| Formula | Symmetry | System | Theory | CBM depth below vacuum [eV] |
|---|---|---|---|---|
| ordered Al0.5Ga0.5Cl3 | - | Pb_Ga center in a sheet, substituted fraction x = 1/4 | PBE+D3 | 6.55 |
| NaInTe2 | I4/mcm | (101) surface, 5.4 Å film | PBE | 3.02 |